Computed values

Formula & Symmetry & Theory & Remark & Energy relative to the composition-weighted average of In2BiSe and In2BiS in their I41/amd forms [meV/atom] \\
\hline
In4Bi2SeS & F222, orthorhombic & BEEF-vdW & doubtful: it includes the strain energy of another functional's geometry & 1.507 \\